Compound; Space group; Method; Mixing enthalpy with respect to I41md NbBi and I41md TaBi [meV atom⁻¹]
ordered Ta0.5Nb0.5Bi; No. 7; DFT (PBEsol); -2.257